Q: What does RPBE//r²SCAN+rVV10 give for a neutral Al atom on Ga's site in clean GaAs(001)-β2(2×4) (2.55 nm² slab cell) (remark: r2SCAN+rVV10 missed its lab check)?
A: The segregation energy from the sixth atomic layer to the second atomic layer (a fourfold site) (negative if favourable) is 0.04 eV, the segregation energy from the sixth atomic layer to the second atomic layer (a threefold site) (negative if favourable) is 0.29 eV and the layer-6-to-layer-4 segregation energy, negative values favour segregation is -0.02 eV.